{"formula": "VNbMg30O32", "sg": "P4/mmm", "xc": "r2SCAN+U", "volume [Å³ per atom]": 9}
{"formula": "rutile FeF2", "sg": "P42/mnm", "xc": "DFT-r2SCAN", "shear modulus [GPa]": 35, "Young's modulus [GPa]": 95}